Calculated properties

Compound  Space group  Method  Remark  Result
In2HfS3  P21/m  HSE06+SOC  -  undoped carriers of each sign (300 K) 1.9e+18 per cm³; undoped carriers of each sign (600 K) 1.4e+19 per cm³; undoped carriers of each sign (900 K) 3.5e+19 per cm³
In₄GeS₄  #205  r2SCAN+SOC  -  undoped carriers of each sign (900 K) 2.6e+15 per cm³
BaTiN2  P4/nmm  r2SCAN+SOC  The undoped crystal's own electrons and holes change the coefficient by 10 μV/K or more up to 10¹⁸ per cm³ at 900 K, and the second set's often at heavier doping and lower temperature too. Those values hang on the gap, and on giving electrons and holes the same relaxation time. r2SCAN usually makes a gap too narrow. HSE06 gives these bands a gap of 1.74 eV  undoped carriers of each sign (600 K) 1.2e+16 per cm³; undoped carriers of each sign (900 K) 4.8e+17 per cm³
Li₂IrGa  #216  HSE06+SOC  -  undoped carriers of each sign (300 K) 8.8e+21 per cm³; undoped carriers of each sign (600 K) 8.9e+21 per cm³; undoped carriers of each sign (900 K) 8.9e+21 per cm³
Cu₂HgSnSe₂S₂  #42  r2SCAN+SOC  The undoped crystal's own electrons and holes change the coefficient by 10 μV/K or more up to 10¹⁹ per cm³ at 300 K, up to 10²⁰ at 600 K and up to 10²⁰ at 900 K, and the second set's often at heavier doping and lower temperature too. Those values, of which some even have their sign reversed, hang on the gap, and on giving electrons and holes the same relaxation time. r2SCAN usually makes a gap too narrow. HSE06 gives these bands a gap of 0.54 eV  undoped carriers of each sign (300 K) 1.6e+18 per cm³; undoped carriers of each sign (600 K) 9e+18 per cm³; undoped carriers of each sign (900 K) 2.5e+19 per cm³
BiS₂ (bismuth disulfide)  #12  HSE06+SOC  -  undoped carriers of each sign (900 K) 3.7e+16 per cm³
SrCaMgAs2  Cmc21  r2SCAN+SOC  -  undoped carriers of each sign (600 K) 1.4e+14 per cm³; undoped carriers of each sign (900 K) 1.8e+16 per cm³
AgZn₂AlTe₄  #121  r2SCAN+SOC  -  undoped carriers of each sign (900 K) 2.9e+15 per cm³